Calculations on gaseous MnH(CO)5 (name: pentacarbonylhydridomanganese) with binary-encounter-Bethe (BEB) theory on G0W0 levels//ωB97X-D3(BJ) (remark: not checked against measurements) yield a total electron-impact ionization cross section Q_ion(10 eV) of 0.230 Å², a total electron-impact ionization cross section Q_ion(12 eV) of 0.768 Å², a total electron-impact ionization cross section Q_ion(15 eV) of 1.64 Å², a total electron-impact ionization cross section Q_ion(20 eV) of 4.68 Å², a total electron-impact ionization cross section Q_ion(30 eV) of 10.6 Å² and a total electron-impact ionization cross section Q_ion(50 eV) of 16.3 Å².

With binary-encounter-Bethe (BEB) theory on G0W0 levels//ωB97X-D3(BJ), we obtain for gaseous IrS3 (name: iridium trisulfide) (remark: not checked against measurements; spin-contaminated) a total electron-impact ionization cross section Q_ion(10 eV) of 0.179 Å², a total electron-impact ionization cross section Q_ion(12 eV) of 1.47 Å², a total electron-impact ionization cross section Q_ion(15 eV) of 4.26 Å², a total electron-impact ionization cross section Q_ion(20 eV) of 8.46 Å², a total electron-impact ionization cross section Q_ion(30 eV) of 13.6 Å² and a total electron-impact ionization cross section Q_ion(50 eV) of 17.1 Å².

With binary-encounter-Bethe (BEB) theory on G0W0 levels//ωB97X-D3(BJ), we obtain for gaseous Ta(SiH3)Cl4 (name: tetrachloro(silyl)tantalum) (remark: not checked against measurements) a total electron-impact ionization cross section Q_ion(10 eV) of 0.0530 Å², a total electron-impact ionization cross section Q_ion(12 eV) of 0.470 Å², a total electron-impact ionization cross section Q_ion(15 eV) of 3.39 Å², a total electron-impact ionization cross section Q_ion(20 eV) of 9.34 Å², a total electron-impact ionization cross section Q_ion(30 eV) of 16.8 Å² and a total electron-impact ionization cross section Q_ion(50 eV) of 22.1 Å².

Calculations on gaseous BCl2(Me-amd) (name: dichloro(N,N'-dimethylacetamidinato)borane) with binary-encounter-Bethe (BEB) theory on G0W0 levels//ωB97X-D3(BJ) (remark: not checked against measurements) yield a total electron-impact ionization cross section Q_ion(10 eV) of 0.134 Å², a total electron-impact ionization cross section Q_ion(12 eV) of 1.07 Å², a total electron-impact ionization cross section Q_ion(15 eV) of 3.51 Å², a total electron-impact ionization cross section Q_ion(20 eV) of 8.79 Å², a total electron-impact ionization cross section Q_ion(30 eV) of 16.5 Å² and a total electron-impact ionization cross section Q_ion(50 eV) of 22.8 Å².